DFT results

Task: estimate the r2SCAN+rVV10 result for Na$_{24}$Er$_7$BiBr$_{48}$ (P$\bar{1}$, #2).
Answer: density 4.21 g/cm^3 and decomposition energy ΔE$_d$ (compound minus competing phases) 9 meV per atom

Q: What does r²SCAN give for VNi$_{15}$Al$_4$ (P4/m, #83)?
A: The density is 7.91 g/cm^3, the decomposition energy ΔE$_d$ (compound minus competing phases) is -3 meV per atom, the atomisation energy per atom is 4.84 eV per atom and the D(E$_F$) is 0.64 per eV per atom.

Q: What does r²SCAN give for ScZrGe$_4$ (Amm2, #38)?
A: The density is 6.45 g/cm^3, the decomposition energy ΔE$_d$ (compound minus competing phases) is -1 meV per atom, the atomisation energy per atom is 4.82 eV per atom and the D(E$_F$) is 0.27 per eV per atom.

Q: What does r²SCAN give for FeIr$_3$O$_8$ (Immm, #71)?
A: The density is 9.97 g/cm^3, the decomposition energy ΔE$_d$ (compound minus competing phases) is -1 meV per atom, the atomisation energy per atom is 5.14 eV per atom and the D(E$_F$) is 0.32 per eV per atom.

Q: What does vdW-DF3-opt2 give for SrSbSe$_2$F (P4/nmm, #129)?
A: The density is 5.34 g/cm^3 and the decomposition energy ΔE$_d$ (compound minus competing phases) is 5 meV per atom.

Q: What does r²SCAN give for LaCo$_2$ (P6/mmm, #191)?
A: The density is 7.19 g/cm^3, the decomposition energy ΔE$_d$ (compound minus competing phases) is 52 meV per atom, the atomisation energy per atom is 4.46 eV per atom and the D(E$_F$) is 0.28 per eV per atom.

Q: What does r²SCAN give for CeMoO$_4$ (C2/c, #15)?
A: The density is 6.33 g/cm^3, the decomposition energy ΔE$_d$ (compound minus competing phases) is 51 meV per atom, the atomisation energy per atom is 6.36 eV per atom and the D(E$_F$) is 0.55 per eV per atom.

Task: estimate the r²SCAN result for Fe$_2$Co$_{13}$ (C2/m, #12).
Answer: density 8.77 g/cm^3, decomposition energy ΔE$_d$ (compound minus competing phases) 8 meV per atom, atomisation energy per atom 4.77 eV per atom and D(E$_F$) 0.82 per eV per atom

Task: estimate the r2SCAN+rVV10 result for BeZnSn$_2$As$_4$ (I$\bar{4}$, #82).
Answer: density 5.42 g/cm^3, decomposition energy ΔE$_d$ (compound minus competing phases) 5 meV per atom and atomisation energy per atom 3.34 eV per atom

Q: What does r²SCAN give for Na$_{15}$Pb$_4$ (I$\bar{4}$3d, #220)?
A: The density is 3.39 g/cm^3, the decomposition energy ΔE$_d$ (compound minus competing phases) is -22 meV per atom, the atomisation energy per atom is 1.66 eV per atom and the D(E$_F$) is 0.45 per eV per atom.

Q: What does r2SCAN+rVV10 give for Ca$_2$AuP (R$\bar{3}$m, #166)?
A: The density is 4.90 g/cm^3, the decomposition energy ΔE$_d$ (compound minus competing phases) is 109 meV per atom and the atomisation energy per atom is 3.95 eV per atom.

Task: estimate the r²SCAN result for Zr$_6$ZnN (R$\bar{3}$, #148).
Answer: density 6.56 g/cm^3, decomposition energy ΔE$_d$ (compound minus competing phases) 142 meV per atom, atomisation energy per atom 5.54 eV per atom and D(E$_F$) 0.74 per eV per atom

Task: estimate the r²SCAN result for Ba$_3$Ta$_4$NbO$_{15}$ (P4/mbm, #127).
Answer: density 7.67 g/cm^3, decomposition energy ΔE$_d$ (compound minus competing phases) 9 meV per atom, atomisation energy per atom 7.02 eV per atom and D(E$_F$) 0.12 per eV per atom

Q: What does r²SCAN give for ErNiP (P63/mmc)?
A: The density is 8.72 g/cm^3, the decomposition energy ΔE$_d$ (compound minus competing phases) is -49 meV per atom and the D(E$_F$) is 0.42 per eV per atom.

Task: estimate the r²SCAN result for RbGd$_2$Se$_6$ (Immm, #71).
Answer: density 5.43 g/cm^3, decomposition energy ΔE$_d$ (compound minus competing phases) 62 meV per atom, atomisation energy per atom 4.10 eV per atom and D(E$_F$) 0.49 per eV per atom

Task: estimate the PBEsol result for Sc$_5$Ge$_4$ (Pnma, #62).
Answer: density 4.98 g/cm^3, decomposition energy ΔE$_d$ (compound minus competing phases) -5 meV per atom and D(E$_F$) 0.62 per eV per atom

Q: What does r²SCAN give for YHf$_2$N$_3$ (P6$_3$/mmc, #194)?
A: The density is 10.70 g/cm^3, the decomposition energy ΔE$_d$ (compound minus competing phases) is 121 meV per atom, the atomisation energy per atom is 7.04 eV per atom and the D(E$_F$) is 0.24 per eV per atom.

Q: What does r2SCAN+rVV10 give for ordered Mg$_{0.2}$Zn$_{0.8}$S (P3m1, #156)?
A: The density is 3.71 g/cm^3, the decomposition energy ΔE$_d$ (compound minus competing phases) is 24 meV per atom and the atomisation energy per atom is 3.49 eV per atom.

Q: What does r²SCAN give for Al$_2$GeSe (I$\bar{4}$2d, #122)?
A: The density is 3.61 g/cm^3, the decomposition energy ΔE$_d$ (compound minus competing phases) is 13 meV per atom and the atomisation energy per atom is 3.84 eV per atom.

Q: What does r²SCAN give for MgZr$_2$Ga$_2$ (P4/mbm, #127)?
A: The density is 5.96 g/cm^3, the decomposition energy ΔE$_d$ (compound minus competing phases) is 8 meV per atom, the atomisation energy per atom is 4.33 eV per atom and the D(E$_F$) is 0.32 per eV per atom.

Q: What does r²SCAN give for CaNi$_3$ZnAl (P2/m, #10)?
A: The density is 5.79 g/cm^3, the decomposition energy ΔE$_d$ (compound minus competing phases) is 43 meV per atom, the atomisation energy per atom is 3.86 eV per atom and the D(E$_F$) is 0.53 per eV per atom.

Q: What does r²SCAN give for ZnCN2 (I-42d)?
A: The density is 3.35 g/cm^3, the decomposition energy ΔE$_d$ (compound minus competing phases) is -131 meV per atom and the atomisation energy per atom is 4.81 eV per atom.

Task: estimate the r2SCAN+U result for SrY$_7$Cr$_8$Te$_8$O$_{48}$ (P$\bar{1}$, #2).
Answer: density 5.42 g/cm^3, decomposition energy ΔE$_d$ (compound minus competing phases) 12 meV per atom and D(E$_F$) 0.22 per eV per atom

Task: estimate the r²SCAN result for wurtzite-stannite copper zinc germanium sulfide.
Answer: density 4.41 g/cm^3, decomposition energy ΔE$_d$ (compound minus competing phases) 6 meV per atom and atomisation energy per atom 3.68 eV per atom
In the lab, it shows a density of 4.346 g/cm³ (wurtz-stannite, 300 K, X-ray).

Task: estimate the r²SCAN result for Ba4PtSn11O16 (Pm).
Answer: density 6.08 g/cm^3, decomposition energy ΔE$_d$ (compound minus competing phases) 185 meV per atom and atomisation energy per atom 4.72 eV per atom

Q: What does r²SCAN give for CaZn$_{12}$ (I4/mmm, #139) (nonmagnetic calculation)?
A: The density is 6.86 g/cm^3, the atomisation energy per atom is 1.66 eV per atom and the D(E$_F$) is 0.234 per eV per atom.

Task: estimate the r²SCAN result for LiCu$_2$S$_2$ (P$\bar{3}$m1, #164).
Answer: density 4.30 g/cm^3, decomposition energy ΔE$_d$ (compound minus competing phases) 6 meV per atom, atomisation energy per atom 3.69 eV per atom and D(E$_F$) 0.64 per eV per atom

Task: estimate the optB88-vdW result for Bi$_2$MnTe$_4$ (manganese bismuth telluride) (R$\bar{3}$m, #166).
Answer: density 7.22 g/cm^3 and decomposition energy ΔE$_d$ (compound minus competing phases) 40 meV per atom

Q: What does r²SCAN give for Pd$_4$Zn$_3$Al (I4/mmm, #139)?
A: The density is 9.62 g/cm^3, the decomposition energy ΔE$_d$ (compound minus competing phases) is 12 meV per atom, the atomisation energy per atom is 3.71 eV per atom and the D(E$_F$) is 0.38 per eV per atom.

Q: What does r²SCAN give for Sr2ScNbO6 (P21/c)?
A: The density is 5.19 g/cm^3, the decomposition energy ΔE$_d$ (compound minus competing phases) is -65 meV per atom and the atomisation energy per atom is 6.52 eV per atom.

Task: estimate the r2SCANh result for Sr$_{16}$Y$_7$Bi$_8$GeO$_{48}$ (P1, #1).
Answer: density 6.46 g/cm^3 and decomposition energy ΔE$_d$ (compound minus competing phases) 34 meV per atom

Q: What does r²SCAN give for Pb$_{16}$Ti$_{15}$TaO$_{48}$ (I4mm, #107)?
A: The density is 7.90 g/cm^3, the decomposition energy ΔE$_d$ (compound minus competing phases) is 11 meV per atom, the atomisation energy per atom is 5.78 eV per atom and the D(E$_F$) is 0.09 per eV per atom.